Calculated properties

- MgIn<sub>2</sub>GeN<sub>4</sub> (#121): optB86b-vdW computed band gap 0.8 eV
- Cu<sub>16</sub>Zn<sub>8</sub>Sn<sub>7</sub>SiS<sub>32</sub> (#8): r2SCANh computed band gap 1.3 eV
- sphalerite-type CdSe: r2SCAN computed band gap 1.0 eV; vs lab value: band gap 1.7 eV (zincblende, 300 K)
- Sr<sub>7</sub>Cu<sub>8</sub>MgO<sub>16</sub> (#8): r2SCAN+U computed band gap 0.6 eV